* dehydrated a-SiO2 (strained, exposed Si sites, 1.4 free OH nm⁻²), surface O atom (bonded to H and Si; donating an H bond to S; 1.3 Å below the adsorbate-free surface's top heavy atom) beside reacted EtSH (split into C2H5S (on Si) and H (on O)), adsorbed at an areal density of 0.69/nm²: HSE06 ΔSCF on r2SCAN+rVV10 geometries (remark: its lab check passed, but had no case like this; one small patch, and a learned potential made the glass; the surface is metastable, as it has a lower form; other products may be lower) O 1s BE (vs. E_vac of the adsorbate-free surface, one-point calibration to experiment) 537.61 eV, O 1s chemical shift referenced to the substrate's own O 1s line -0.55 eV